According to r²SCAN, orthorhombic Au1 Sc1 Y1 in Pnma has a reflectance at 450 nm of 46 %, a reflectance at 550 nm of 45 %, a reflectance at 633 nm of 52 % and a reflectance at 650 nm of 52 %.
According to r²SCAN, tetragonal Bi1 Si2 Sr5 in I4/mcm has an incompressibility of 34 GPa.
At the r²SCAN level, rhombohedral C1 Ga1 Hf2 in R-3m shows a G of 101 GPa, an elastic modulus of 246 GPa, a Poisson's ratio ν of 0.22, a density ρ of 11.3 g/cm3, a bulk modulus of 146 GPa and a universal anisotropic index of 0.60.
At the HSE06 level, BaAuN in C2/m shows a theoretical E_g of 0.00 eV.
According to r²SCAN, La4Sn2Bi in I-42d has a magnetic moment of 0.11 Bohr magnetons per atom.
According to r²SCAN, tetragonal As1 Pt2 Sb1 Sr1 in P4/nmm has a mean net atomic charge of Sr from Bader analysis of 1.45 e, a mean net atomic charge of Pt from Bader analysis of -0.86 e, a mean net atomic charge of Sb from Bader analysis of 0.33 e and a mean net atomic charge of As from Bader analysis of -0.06 e.
At the r²SCAN+rVV10 level, orthorhombic La2 Sb3 Y1 in Immm shows a per-atom electron population of the occupied Sb(5p) states of 3.8 and a barycentre of the filled part of the Sb 5p band referenced to the Fermi energy of -1.82 eV.
According to r²SCAN shifted to the HSE06 gap, barium tetragermanate-type BaSi4O9 in P321 has a refractive index extrapolated to infinite wavelength of 1.66, a high-frequency dielectric constant of 2.77, a refractive index n (λ = 589 nm) of 1.68, a long-wavelength birefringence of 0.023, a birefringence value (Δn) at λ = 589 nm of 0.024 and an Abbe value of 81.
At the r²SCAN level, LaNiPtGa2 in P4/nmm shows an E_form of -0.81 eV atom⁻¹.
According to r²SCAN, tetragonal Co1 Pt2 Zr1 in I4/mmm has a magnetic moment of 0.43 Bohr magnetons per atom.
According to r²SCAN+rVV10, triclinic Au1 Cl2 S2 Se4 in P-1 has an energy offset ΔE to the next same-spin valence band of 0.46 eV.
At the r²SCAN level, Li2CuHfO4 in I-4m2 shows a magnetic moment of 0.00 Bohr magnetons per atom.
At the r²SCAN shifted to the HSE06 gap level, rhombohedral Hg1 O6 Se2 Sr1 in R-3 shows a lowest photon energy with direct absorption coefficient α_dir ≥ 1 μm⁻¹ of 3.92 eV, a theoretical absorption edge offset above E_g of 0.33 eV, a lowest photon energy with direct absorption coefficient α_dir ≥ 10 μm⁻¹ of 4.48 eV, an absorption coefficient at 589 nm from direct transitions of 0.00 per μm and an ideal PCE at 0.5 μm absorber thickness (direct transitions only) of 0.1 %.
According to r²SCAN+rVV10, monoclinic Bi3 Ce1 S6 in P2_1/m has an electron band mass of 1.00 mₑ.
According to r²SCAN, tetragonal Fe1 Ni3 in I4/mmm has an ω_p of 6.34 eV, a √⟨v_F²⟩ of 3.98 ×10⁵ m/s, a λ × ρ_0 of 8.14 ×10⁻¹⁶ Ω m², a minimum plasma frequency of 6.31 eV, an ω_p,max of 6.40 eV and a ρλ product along the best axis of 7.56 ×10⁻¹⁶ Ω m².
At the r²SCAN+U+rVV10 level, monoclinic Cl8 Cs1 Fe2 K1 in C2/m shows a distance to the convex hull of 36 meV atom⁻¹ and a density ρ of 2.47 g/cm3.